Calculated properties

monoclinic PbFe3O13P3 (P2_1/m) was studied in r²SCAN+U, where its band-gap shift per unit pressure equals 0.5 meV/GPa, its theoretical bandgap volume deformation potential αV equals -0.04 eV, its volume dependence of the magnetic moment, ∂ln m/∂ln V equals 0.05 and its bulk modulus equals 85.4 GPa.
ruarsite (RuAsS) was studied in DFT-r2SCAN, where its band-gap shift per unit pressure equals 6.2 meV/GPa, its theoretical bandgap volume deformation potential αV equals -1.03 eV, its theoretical derivative of the smallest direct gap with respect to ln V equals -1.83 eV and its bulk modulus equals 165 GPa.
monoclinic lanthanum chromium oxide LaCrO4 (P2_1/c) was studied in r²SCAN+U, where its band-gap shift per unit pressure equals 5.0 meV/GPa, its theoretical bandgap volume deformation potential αV equals -0.52 eV, its volume dependence of the magnetic moment, ∂ln m/∂ln V equals 0.23 and its bulk modulus equals 105 GPa.
tetragonal zinc indium aluminum selenide ZnInAlSe4 (I-4) was studied in r²SCAN+rVV10, where its band-gap shift per unit pressure equals 54.5 meV/GPa, its theoretical bandgap volume deformation potential αV equals -2.39 eV, its theoretical derivative of the smallest direct gap with respect to ln V equals -2.39 eV and its bulk modulus equals 43.8 GPa.
Within r²SCAN+rVV10, orthorhombic cesium copper oxide CsCuO (Cmcm) is found to have a band-gap shift per unit pressure of -65.0 meV/GPa, a theoretical bandgap volume deformation potential αV of 1.42 eV, a theoretical derivative of the smallest direct gap with respect to ln V of 1.45 eV and a bulk modulus of 21.8 GPa.
Within DFT-r2SCAN, monoclinic Li3Nd2B3O9 (P2_1/c) (remark: 4f levels left out) is found to have a band-gap shift per unit pressure of 24.2 meV/GPa, a theoretical bandgap volume deformation potential αV of -2.61 eV, a theoretical derivative of the smallest direct gap with respect to ln V of -2.87 eV and a bulk modulus of 107 GPa.
rhombohedral NbCu3SeS3 (R3m) was studied in DFT-r2SCAN, where its band-gap shift per unit pressure equals -6.5 meV/GPa, its theoretical bandgap volume deformation potential αV equals 0.27 eV, its theoretical derivative of the smallest direct gap with respect to ln V equals 0.58 eV and its bulk modulus equals 42.2 GPa.
Within DFT-r2SCAN, orthorhombic NaAl(CO3)(OH)2 (Imma) is found to have a band-gap shift per unit pressure of 111 meV/GPa, a theoretical bandgap volume deformation potential αV of -6.50 eV and a bulk modulus of 58.5 GPa.
Within DFT-r2SCAN, trigonal silver indium molybdenum oxide AgInMo2O8 (P-3m1) is found to have a band-gap shift per unit pressure of -66.4 meV/GPa, a theoretical bandgap volume deformation potential αV of 3.88 eV, a theoretical derivative of the smallest direct gap with respect to ln V of 4.09 eV and a bulk modulus of 58.4 GPa.
Within r²SCAN+rVV10, Ca2AsP (P-6m2) is found to have a band-gap shift per unit pressure of 17.8 meV/GPa, a theoretical bandgap volume deformation potential αV of -0.92 eV, a theoretical derivative of the smallest direct gap with respect to ln V of -0.92 eV and a bulk modulus of 51.8 GPa.
NdCrTeO6 (P-31c) was studied in r²SCAN+U (remark: 4f levels left out; 4f moments left out), where its band-gap shift per unit pressure equals 18.9 meV/GPa, its theoretical bandgap volume deformation potential αV equals -2.85 eV, its theoretical derivative of the smallest direct gap with respect to ln V equals -2.93 eV, its volume dependence of the magnetic moment, ∂ln m/∂ln V equals 0.13 and its bulk modulus equals 151 GPa.
monoclinic silver magnesium ruthenium oxide Ag3Mg2RuO6 (C2/m) was studied in DFT-r2SCAN, where its band-gap shift per unit pressure equals -6.0 meV/GPa, its theoretical bandgap volume deformation potential αV equals 0.73 eV, its theoretical derivative of the smallest direct gap with respect to ln V equals 0.74 eV, its volume dependence of the magnetic moment, ∂ln m/∂ln V equals 0.06 and its bulk modulus equals 123 GPa.